Computed values

VTaO₅ in Pnma, Ge_{V} defect, 1 of 4 replaced; vdW-DF3-opt1; calculated maximum bandgap in the neighbourhood of the Fermi energy 2.341 eV; calculated HOMO-LUMO energy gap ΔE_HL 0.000 eV
CuSr₂ in I4/mmm; DFT-PBEsol; average volume per atom 33.1 Å³/atom
ordered Ge₀.₆₈₇₅Si₀.₃₁₂₅ in Cm, Sb_{Ge} defect (site 2 of 11), 9.09% Sb substitution; DFT-PBEsol; calculated HOMO-LUMO energy gap ΔE_HL 0.000 eV
orthorhombic Bi₂SiO₅ in Cmc2₁, Ge_{Si} defect, 1 of 4 replaced; DFT-HSE06; a-axis length 15.41 Å; cell parameter along the b axis 5.504 Å; lattice parameter c 5.403 Å; ⟨d⟩ from the doped site to its 4 NNs 1.747 Å; per-atom volume change ΔV/V_0 1.775 %
GeP, isolated sheet; DFT-r2SCAN; a-axis length 3.631 Å; thickness between the outermost atoms 4.535 Å
In₄Ca₃O₉ in R32; DFT-HSE06; calculated electronic band gap 3.17 eV
GaAl3N2As2 in P3m1, Te substituting for As (next to 4 Al), 1 in 8; DFT-PBEsol; substitution energy E_sub 0.89 eV
Al₆Fe₅Mn in Cmmm, (010) slab, 6.1 Å slab; DFT-r2SCAN; N(E) within ~0.2 eV of E_F 0.435 states/eV per atom; electron spin polarization in an energy window around E_F -20.76 %; max. atomic spin moment m_s 3.327 μ_B